First-principles data

Q: What does vdW-DF-cx give for cubic Au$_3$PS$_4$ (space group P-43m)?
A: The lowest zone-center optical phonon frequency (negative if imaginary) is -40.60 cm^-1.

Q: What does MACE-MPA-0 (machine-learned potential) give for tetragonal BeMgSe$_4$Zn$_2$ (space group I-42m)?
A: The lowest zone-center optical phonon frequency (negative if imaginary) is 75.89 cm^-1.

Q: What does MACE-MPA-0 (machine-learned potential) give for rhombohedral AlIn$_2$O$_6$Ru (space group R-3)?
A: The lowest zone-center optical phonon frequency (negative if imaginary) is 101.2 cm^-1.

Q: What does DFT (PBEsol) give for monoclinic Co$_2$Nb$_3$Si$_4$Ti (space group C2)?
A: The lowest zone-center optical phonon frequency (negative if imaginary) is 128.0 cm^-1.

Task: estimate the PET-OMat-S (machine-learned potential) result for rhombohedral Al$_3$In$_2$P$_5$ (space group R3m).
Answer: lowest zone-center optical phonon frequency (negative if imaginary) 43.15 cm^-1

Task: estimate the DFT (r2SCAN) result for InBi (space group P4/nmm) (+1.5% biaxial strain in the (100) plane).
Answer: lowest zone-center optical phonon frequency (negative if imaginary) 36.50 cm^-1

Q: What does DFT (PBEsol) give for monoclinic CsIO$_2$ (space group C2/c)?
A: The lowest zone-center optical phonon frequency (negative if imaginary) is 41.60 cm^-1, the orientationally averaged electronic relative permittivity ε$_r$,∞ is 4.123, the strong optical absorption onset E$_{onset}$ at 10 μm⁻¹ is 3.603 eV, the reflectivity R(λ = 589 nm) is 15.92 %, the RI at 589 nm is 2.327 and the optical extinction coefficient at a wavelength of 589 nm is 0.023.

Task: estimate the DFT (r2SCAN) result for orthorhombic IrMnNiTa (space group Pmmm) (remark: doubtful).
Answer: lowest zone-center optical phonon frequency (negative if imaginary) 136.9 cm^-1

Task: estimate the rVV10 result for C26H10F4S4 (space group P21/c) (at 2 GPa).
Answer: lowest zone-center optical phonon frequency (negative if imaginary) 26.04 cm^-1

Task: estimate the PET-OMat-S (machine-learned potential) result for mu-phase Ni$_6$Ta$_7$.
Answer: lowest zone-center optical phonon frequency (negative if imaginary) 69.33 cm^-1

Task: estimate the SevenNet-0 (machine-learned potential) result for ZrTa4 (space group Fmmm) (remark: doubtful: it relaxed to a cell whose proportions differ from the given one's by over 8%).
Answer: lowest zone-center optical phonon frequency (negative if imaginary) 26.83 cm^-1

Q: What does vdW-DF-cx give for trigonal Ba$_2$CaTe$_3$ (space group P-3m1)?
A: The lowest zone-center optical phonon frequency (negative if imaginary) is 56.94 cm^-1.

Task: estimate the MACE-MPA-0 (machine-learned potential) result for trigonal Co$_4$CuIn$_3$ (space group P3m1).
Answer: lowest zone-center optical phonon frequency (negative if imaginary) 44.33 cm^-1

Q: What does HSE12 give for monoclinic Au$_5$Bi (space group P2/m) (remark: doubtful: it relaxed to a cell whose proportions differ from the given one's by over 8%)?
A: The lowest zone-center optical phonon frequency (negative if imaginary) is 35.92 cm^-1.

Q: What does SevenNet-l3i5 (machine-learned potential) give for orthorhombic Mo$_9$Ta$_2$Ti (space group Immm)?
A: The lowest zone-center optical phonon frequency (negative if imaginary) is 92.23 cm^-1.

Task: estimate the MACE-MPA-0 (machine-learned potential) result for triclinic Li$_7$Nb$_{12}$S$_{24}$ (space group P-1).
Answer: lowest zone-center optical phonon frequency (negative if imaginary) 32.40 cm^-1